Crystal, Case, Method, Remark, Result
Si(100)-(2×1) surface with every surface dimer terminated by one H per atom, "etch step (*Si)2SiF2 + HF(g) + NH3(g) → (*Si)SiF3 + *SiH + NH3(g) (HF breaking the Si-Si back bond, with NH3 as the proton's relay; once the site has reacted with 1 HF), cell area 1.18 nm²", r2SCAN+rVV10, this method missed its lab check on barriers, "activation energy from the adsorbed state 0.55 eV; ΔETS (relative to the separated reactants) -0.49 eV; activation energy of the reverse reaction, measured from the adsorbed products 1.04 eV"
compacted amorphous SiO₂, "reaction Si-O + H2O → Si-OH + H-O of one molecule with one Si-O bond, reaction at the bond whose TS lies lowest of those examined", PBE0-D3(BJ) on r2SCAN+rVV10 geometries, "barely checked against measurements; the glass is a bond-switching model; probably about 0.2 eV too low, to judge by coupled cluster on molecules", ETS − E(lowest state of the molecule beside the bond) 0.52 eV